formula, space group, method, calculated direct band gap [eV]
CsLiZrSe3, Cmcm, HSE06, 1.81
LiAuTe, Cmcm, HSE06, 2.57
Ca2BeN2, I4/mmm, HSE06, 2.08
Mg4ZnTe5, R3m, HSE06, 2.50